At the HSE06-D3(BJ)//r²SCAN+rVV10 level, the reaction AsH2C(CH3)3(g) → AsHC(CH3)3* + H* (dissociative adsorption; AsHC(CH3)3 goes to the In atom and H to the As atom) at a threefold atom at the trench's edge and the dimer atom that it bears (bare In and bare As) on adsorbate-free InAs(001)-β2(2×4) (2.96 nm² surface cell) (remark: not checked against measurements) shows an E_ads of the unreacted molecule (negative = bound) of -1.28 eV and a reaction energy from separated reactants to product of -1.19 eV.
At the DFT (r2SCAN) level, cubic rocksalt (B1) GaN with beryllium and tin substituting 12.5% and 12.5% of the cations, respectively (unstressed, disorder represented by a single Ga₃₆Be₆Sn₆N₄₈ quasirandom cell) (remark: the same calculation in r2SCAN+rVV10 missed its lab check) shows an E − Ewz of 797.1 meV per formula unit.
At the G0W0@ωB97X-D3(BJ)//ωB97X-D3(BJ) level, gaseous BF(OH)2 (name: fluorodihydroxyborane) (remark: not checked against measurements) shows an electron binding energy of occupied level 9, numbered downward from the highest with degenerate levels taken together of 20.4 eV, an electron binding energy of occupied level 10, numbered downward from the highest with degenerate levels taken together of 32.5 eV, an electron binding energy of occupied level 11, numbered downward from the highest with degenerate levels taken together of 33.2 eV and an electron binding energy of occupied level 12, numbered downward from the highest with degenerate levels taken together of 37.9 eV.
At the r²SCAN+rVV10 level, the short-circuited TiN(111)/Pca2_1-Hf₀.₅Zr₀.₅O₂(001)/TiN(111) heterostructure with each electrode terminated by its Ti plane (8 cation planes thick, ordered alloy, rock-salt TiN strained to fit the film, abrupt single-domain model, polarization counted from cubic fluorite, with Al in place of the metal of the electrode's first plane at its top interface, polarized away from the top interface, at the interface that the polarization points away from) (remark: not checked against measurements; the film became distorted at an interface) shows an interlayer spacing between the last cation layer of the film and the first electrode layer of 2.69 Å, a Δz_buckling (first electrode layer) of 0.21 Å, a net charge of the nearer electrode half by Bader partitioning, normalised to interface area of 6.81 e/nm², an average Bader charge per O atom in the film's outermost O layer of -1.56 e and a maximum vertical offset Δz of the film's O from its outermost cations (positive toward the electrode) of 1.77 Å.
According to r²SCAN on HSE06 geometries, a pair made of a calcium substitutional on aluminum and a zinc substitutional on aluminum in wurtzite aluminum nitride (charge 0, spin 1, about C1 symmetry, nucleus: Al with 4 N at 1.86 to 1.89 Å, 3.99 Å from the atom with the most spin) (remark: the isotropic part lacks core polarization) has a ²⁷Al isotropic hyperfine coupling constant of -12.9 MHz and a b(²⁷Al) = (A∥ − A_iso)/2 of 0.24 MHz.
At the HSE06 (partly with r²SCAN force constants) + T-matrix and Boltzmann transport level, a tungsten interstitial defect in cubic boron arsenide in F-43m, no. 216 (uncharged) (remark: the same calculation in r2SCAN missed its lab check; rough, as it's largely extrapolated to long waves; from a small supercell, whose images affect the defect strongly) shows a lattice thermal conductivity at 300 K for a defect concentration of 1 × 10²¹ cm⁻³ of 23.0 W m-1 K-1.
According to harmonic transition-state theory on r²SCAN+rVV10//rev-vdW-DF2, the step with initial state cyclo[CCCCHCHCH]* and final state CCHCHCHCC* on Rh (100) (remark: the same calculation in rev-vdW-DF2 missed its lab check on barriers) has a log₁₀ of the forward rate constant kf (s⁻¹) at 200 °C of 6.0, a log₁₀ of the forward rate constant kf (s⁻¹) at 300 °C of 7.3, a log₁₀ of the forward rate constant kf (s⁻¹) at 400 °C of 8.2 and a log10 kb(300 °C) in s⁻¹, backward reaction of -7.5.
According to hybrid DFT (HSE06), lanthanum interstitial migration in cubic zinc sulphide (path: the lowest for long-range travel, charge +3) (remark: not checked against measurements) has a lowest principal value of the elastic dipole difference, saddle point minus orientation-averaged ground state (positive = expansive) of -2.8 eV, a middle principal value of the elastic dipole difference between the transition state and the orientational average of the ground state, positive for expansion of -0.3 eV and a maximum eigenvalue of the elastic dipole difference P_saddle − ⟨Pgs⟩, with ⟨ ⟩ the average over orientations (positive = expansive) of 7.4 eV.